Computed values

Calculations on ThZn₂ (P6/mmm) with r2SCAN yield a percentage lattice strain Δa/a at 1% volume dilatation of 0.14 and a Δc/c_0 in percent at a ΔV/V_0 of 1% of 0.72.
Calculations on L10 PtZn with r2SCAN yield a median phonon energy weighted by contribution to the resistivity at 77 K of 11 meV.